Hf at the Zr position next to an O interstitial in m-zirconia (charge +1, spin 1/2, about C1 symmetry, nucleus: Zr with 8 O at 2.10 to 2.30 Å, 2.19 Å from the atom with the most spin) was studied in DD-PBE0 on HSE06 geometries (remark: this charge is never the stable one; the isotropic part lacks core polarization), where its ⁹¹Zr dipolar hyperfine term T (A∥ = a_iso + 2T) equals -0.27 MHz.